crystal  case  theory  Pt-C distance to the leaving ligand in the reactant [Å]  total Wiberg-Mayer bond order to the leaving ligand  relaxed force constant of the bond that breaks [N/m]  Bader charge on the leaving ligand in the reactant [e]  electronic dissociation energy to unrelaxed fragments [kJ/mol]
gas-phase reaction Pt(CO)3(CNMe) → Pt(CO)3 + CNMe  CNMe: methyl isocyanide  PBE0-D3(BJ)  2.012  0.51  172  0.06  155
gas-phase reaction Pt(EtCp)Me3 → Pt(EtCp)Me2 + Me  -  PBE0-D3(BJ)  2.052  0.71  252  -0.12  292
gas-phase reaction Pt(CO)3(PEt3) → Pt(CO)2(PEt3) + CO  -  PBE0-D3(BJ)  1.924  0.76  255  -0.16  186